| Crystal | Symmetry | Theory | Result |
|---|---|---|---|
| K2Na2Nb2O13Sm4 | No. 15 | r2SCAN | electron mass (along c) 11 m_e; electron mass (along b) 22 m_e |
| thenardite-type Ag2O4S | - | r2SCAN | electron mass (along c) 0.41 m_e; electron mass (along b) 0.50 m_e; electron mass (along a) 0.56 m_e |
| Cr3O16RuSr8 | No. 97 | r2SCAN+U | electron mass (in the ab plane) 22 m_e |
| Hf2NiPdSn2 | No. 6 | r2SCAN | electron mass (at 23° from the normal to the bc plane) 0.42 m_e; electron mass (along b) 0.77 m_e; electron mass (at 2° from [10−1]) 0.79 m_e |
| La3N5Se2Ta2 | No. 139 | r2SCAN | electron mass (in the ab plane) 0.14 m_e |
| F4HgSr | No. 123 | r2SCAN | electron mass (in the ab plane) 0.51 m_e; electron mass (along c) 0.61 m_e |
| N4Sr2ThZr | No. 10 | r2SCAN | electron mass (at 6° from a) 0.30 m_e; electron mass (at 6° from the normal to the ab plane) 0.38 m_e; electron mass (along b) 0.44 m_e |
| C9H15NO | No. 4 | r2SCAN+rVV10 | electron mass (along b) 1.6 m_e; electron mass (along a) 3.6 m_e; electron mass (normal to the ab plane) 25 m_e |
| LiCd4F10 | C2/m | r2SCAN | electron mass (along b) 23 m_e; electron mass (along a) 38 m_e |
| B2O4Pd | No. 122 | r2SCAN | electron mass (in the ab plane) 0.96 m_e; electron mass (along c) 4.4 m_e |
| CoInSe3Zr | No. 63 | r2SCAN | electron mass (along a) 0.30 m_e; electron mass (along c) 2.5 m_e; electron mass (along b) 3.6 m_e |
| BaKO4P | No. 62 | r2SCAN | electron mass (along b) 0.46 m_e; electron mass (along c) 0.49 m_e; electron mass (along a) 0.56 m_e |
| CsGdO2 | R-3m | r2SCAN | electron mass (in the ab plane) 0.42 m_e; electron mass (along c) 0.84 m_e |
| I4KNaRb2 | No. 10 | r2SCAN+rVV10 | electron mass (at 9° from the normal to the ab plane) 0.33 m_e; electron mass (across that direction) 0.34 m_e |
| AgCuTe3Zr | No. 12 | r2SCAN+rVV10 | electron mass (along b) 0.34 m_e; electron mass (at 11° from [101]) 1.9 m_e; electron mass (at 26° from c) 7.7 m_e |
| ScVCo2Sb2 | Pmn21 | r2SCAN | electron mass (along c) 1.4 m_e; electron mass (along a) 1.4 m_e; electron mass (along b) 6.7 m_e |